Simulation summary

MgCrV$_{2}$O$_{6}$ (space group R3, rhombohedral) / r2SCAN meta-GGA / density ρ 4.65 g cm⁻³ / decomposition energy (negative if stable) 48 meV per atom / E$_{coh}$ 5.81 eV per atom / DOS at the Fermi level 0.60 per eV per atom